{"compound": "Si on Ru's site in a stack of amorphous Al2O3 between Ru(0001) electrodes", "system": "in the electrode's outer plane at interface 1, at a site bonded to 1 O + 9 Ru, 10.5×10¹³ per cm²", "method": "DFT (PBEsol)", "remark": "one site in one model; only its sign was checked against measurements", "Δφbn (positive if EWF rises) [eV]": -0.08}
{"compound": "Ti at Hf's lattice site in an m-HfO2(010) stack between Mo(110) electrodes", "system": "interface 1, 2.6 Å from the electrode's outermost plane, site bonded to 1 Mo and 5 O, 9.4×10¹³ /cm²", "method": "DFT (r2SCAN)", "remark": "one site in one model; only its sign was checked against measurements", "Δφbn (positive if EWF rises) [eV]": 0.08}